Calculated properties

According to r²SCAN+rVV10, benzene adsorbed on bare Mo(110) (0.89 intact molecules per nm²) has a shortest bond length between an C atom of the adsorbate and an Mo atom of the surface of 2.19 Å, a largest Δr(C–C) upon adsorption of 0.067 Å and a largest C-H bond length change, adsorbed minus free molecule of 0.024 Å.